(K,Ta)-substituted perovskite BaTiO<sub>3</sub> with 2 K_Ba and 2 Ta_Ti in a 8-f.u. cell, monoclinic Cm, one special quasirandom structure, stress-free, pseudocubic axes a ≤ b ≤ c
functional: r2SCAN+rVV10
remark: not checked against measurements; includes local shifts around the defects
mean polar off-centring of titanium along the a axis: 0.089 Å
average polar displacement of Ti along b: 0.089 Å
mean Ti polar displacement along the c axis: 0.137 Å

perovskite-phase BaTiO<sub>3</sub> with La occupying 1 of the Ba sites and Ga occupying 1 of the Ti sites in 8 formula units, one quasirandom cell at its zero-stress lattice parameters, R3m space group, pseudocubic axes ordered a ≤ b ≤ c
functional: LDA
remark: not checked against measurements; includes local shifts around the defects
mean polar off-centring of titanium along the a axis: 0.046 Å
average polar displacement of Ti along b: 0.046 Å
mean Ti polar displacement along the c axis: 0.046 Å

BaTiO<sub>3</sub> (perovskite, 8 f.u.) with Nd-for-Ba substitution (×2) and Ba vacancy (×1), most stable configuration found, fully relaxed, P4mm symmetry, pseudocubic a ≤ b ≤ c
functional: PBEsol
remark: not checked against measurements; includes local shifts around the defects
mean polar off-centring of titanium along the a axis: 0.000 Å
average polar displacement of Ti along b: 0.000 Å
mean Ti polar displacement along the c axis: 0.156 Å

periodic (001) heterostructure of alternating BaTiO<sub>3</sub> and BaSnO<sub>3</sub> perovskite layers, 2 and 2 cation planes in turn, stress-free, space group Amm2, pseudocubic axes a ≤ b
functional: LDA
remark: not checked against measurements; its symmetry isn't settled
mean polar off-centring of titanium along the a axis: 0.126 Å
average polar displacement of Ti along b: 0.126 Å
mean Ti polar displacement along the c axis: 0.000 Å
ionic polarisation using formal charges: 13.3 μC/cm2

perovskite-type CaTiO<sub>3</sub> in which cerium replaces 1 of the titanium atoms in 8 formula units, σ = 0, SG P1, a<sub>pc</sub> ≤ b<sub>pc</sub> ≤ c<sub>pc</sub>
functional: PBEsol
remark: not checked against measurements; includes local shifts around the defects
mean polar off-centring of titanium along the a axis: 0.015 Å
average polar displacement of Ti along b: 0.081 Å
mean Ti polar displacement along the c axis: 0.013 Å

anatase TiO2 with 2 La for Ti and 1 W for Ti in 16 formula units, lowest arrangement found, stress-free, space group P1, the ideal anatase cell's axes a ≤ b
functional: r2SCAN+rVV10
remark: not checked against measurements; includes local shifts around the defects
mean polar off-centring of titanium along the a axis: 0.002 Å
average polar displacement of Ti along b: 0.013 Å
mean Ti polar displacement along the c axis: 0.010 Å

perovskite-phase BaTiO<sub>3</sub> with Ca occupying 2 of the Ba sites and Zr occupying 2 of the Ti sites in 8 formula units, monoclinic Cm, one special quasirandom structure, stress-free, pseudocubic axes a ≤ b ≤ c
functional: PBEsol
remark: not checked against measurements; its symmetry isn't settled; includes local shifts around the defects
mean polar off-centring of titanium along the a axis: 0.054 Å
average polar displacement of Ti along b: 0.054 Å
mean Ti polar displacement along the c axis: 0.233 Å

anatase TiO<sub>2</sub> co-doped with 1 Sc on Ti and 1 Cl on O sites per 16 formula units, most favorable arrangement found, cell and ions relaxed, space group Pm, axes referred to ideal anatase, a ≤ b
functional: LDA
remark: not checked against measurements; includes local shifts around the defects
mean polar off-centring of titanium along the a axis: 0.040 Å
average polar displacement of Ti along b: 0.000 Å
mean Ti polar displacement along the c axis: 0.006 Å

(K,Nb)-substituted perovskite BaTiO<sub>3</sub> with 2 K_Ba and 2 Nb_Ti in a 8-f.u. cell, monoclinic Cm, one special quasirandom structure, stress-free, pseudocubic axes a ≤ b ≤ c
functional: PBEsol
remark: not checked against measurements; includes local shifts around the defects
mean polar off-centring of titanium along the a axis: 0.074 Å
average polar displacement of Ti along b: 0.074 Å
mean Ti polar displacement along the c axis: 0.150 Å

rutile TiO<sub>2</sub> codoped with 1 Y_Ti and 1 Sb_Ti per 16 f.u., lowest-energy configuration found, relaxed to zero stress, space group Cm, parent rutile axes with a ≤ b
functional: r2SCAN+rVV10
remark: not checked against measurements; the rutile cell can't hold a distortion that may lower it; functionals disagree on how polar it is; undoped rutile TiO2 comes out much too soft; includes local shifts around the defects
mean polar off-centring of titanium along the a axis: 0.005 Å
average polar displacement of Ti along b: 0.005 Å
mean Ti polar displacement along the c axis: 0.043 Å

perovskite-phase CaTiO<sub>3</sub> with Nd occupying 3 of the Ca sites and Al occupying 3 of the Ti sites in 8 formula units, one SQS supercell relaxed to zero stress, P1 symmetry, pseudocubic a ≤ b ≤ c
functional: LDA
remark: not checked against measurements; the perovskite cell's tilts and polarity may come from its cation order; includes local shifts around the defects
mean polar off-centring of titanium along the a axis: 0.001 Å
average polar displacement of Ti along b: 0.020 Å
mean Ti polar displacement along the c axis: 0.037 Å

anatase-type TiO<sub>2</sub> with 4 substitutional V and 1 vacancy, all on the Ti sublattice, per 16-formula-unit cell, lowest-energy configuration found, zero stress, space group C2, axes of the ideal anatase cell with a ≤ b
functional: LDA
remark: not checked against measurements; includes local shifts around the defects
mean polar off-centring of titanium along the a axis: 0.007 Å
average polar displacement of Ti along b: 0.007 Å
mean Ti polar displacement along the c axis: 0.000 Å